Computed values

Within r2SCAN meta-GGA, the (110) surface of Cs2TaBr6 in Fm-3m (11.3 Å film) is found to have a near-Fermi-level density of states (DOS, window half-width ≈ 0.2 eV) of 1.295 states/eV per atom.
Within HSE06 hybrid DFT, the (110) surface of MnRuNiAl in F-43m (6.2 Å film) (remark: doubtful: it includes the strain energy of another functional's geometry) is found to have a surface energy γ of 2.07 J/m2.
Within optB88-vdW, a neutral Sn vacancy in Ca2SnS4 in Ama2 (28-atom cell, from the pure elements) (remark: doubtful: it includes the strain energy of another functional's geometry) is found to have a formation energy of 3.38 eV.
CoRhMg₂Sb₂ in Ibam was studied in MACE-MPA-0 (machine-learned potential), where its volume equals 19.0 A^3/atom.
Within HSE06 hybrid DFT, the Pd₄RuSc₅ (110) surface in P4/mmm (4.6 Å film) is found to have a near-Fermi-level density of states (DOS, window half-width ≈ 0.2 eV) of 0.522 states/eV per atom.
Ba2MoW5Se6 in Pm was studied in PET-MAD-S 1.6 (machine-learned potential), where its volume equals 22.8 A^3/atom.
the Ir₅Cr (110) surface in P4/mmm (7.6 Å film) was studied in r2SCAN meta-GGA, where its surface energy γ equals 2.98 J/m2.
Within HISS+SOC, the calcium magnesium tungstate (010) surface in P2₁/c (8.3 Å film) is found to have a calculated bandgap energy of 4.12 eV.
the PdScSi (001) surface in Pnma (3.7 Å film) was studied in HSE06 hybrid DFT, where its near-Fermi-level density of states (DOS, window half-width ≈ 0.2 eV) equals 0.621 states/eV per atom.
Zr5TiTa2N2 in I4/mmm was studied in HSE06 hybrid DFT, where its enthalpy of formation equals -0.71 eV per atom.
In the lab, undoped Hf3N4 (cubic Th3P4 type, I-43d) shows a band gap of 1.8 eV (nearly direct; spectroscopy combined with theory, soft X-ray spectroscopy). Lu substituting for Hf in cubic Hf3N4 in I-43d (1 in 24) was studied in r2SCAN meta-GGA, where its calculated largest gap near EF equals 1.412 eV and its calculated gap between the highest occupied and lowest unoccupied levels equals 0.000 eV.
the Cu₃Ag₂ (101) surface in I4/mmm (8.2 Å film) was studied in DFT-LDA, where its near-Fermi-level density of states (DOS, window half-width ≈ 0.2 eV) equals 0.351 states/eV per atom.
A lead atom occupying an antimony lattice site (Pb_Sb) in CaCsSbCl₆ in P312 (16.7% Pb) was studied in HSE06 hybrid DFT, where its total spin magnetic moment of the cell equals 1 μB and its largest atomic spin magnetic moment equals 0.093 μB.
A cadmium atom occupying a nickel lattice site (Cd_Ni) in NiLaSrO₄ in I4mm (1 in 5) was studied in PBEsol+DMFT, where its highest long-lived on-site d-electron moment in the paramagnetic (PM) phase equals 0.481 μB and its largest equal-time local magnetic moment of any d shell equals 1.302 μB.
Neutral interstitial boron (Bᵢ) in Pd₈Pt in I4/mmm (27-atom cell, Pd-rich) was studied in MACE-MPA-0 (machine-learned potential), where its formation energy equals -0.92 eV.
The (110) surface of CuSn2 in Fm-3m (11.3 Å film) was studied in HSE06 hybrid DFT, where its work function Φ equals 4.34 eV.